Computed values

We ran HSE06 at r2SCAN's lattice on a nearest-neighbor Fᵢ–Be(Ga) pair in hexagonal GaN (charge state -1, Cs symmetry) and found that its Be–F bond length at the defect is 1.537 angstrom.